- gas-phase reaction HfCl3(NHEt) → HfCl3 + NHEt: a collision-limit estimate on CCSD(T)//PBE0-D3(BJ) (remark: not checked against measurements) log10 of the upper-bound first-order rate constant (s⁻¹) in the high-pressure limit at 200 °C -28.7, log10 of the upper-bound first-order rate constant (s⁻¹) in the high-pressure limit at 300 °C -20.4, log10 of the upper-bound first-order rate constant (s⁻¹) in the high-pressure limit at 400 °C -14.6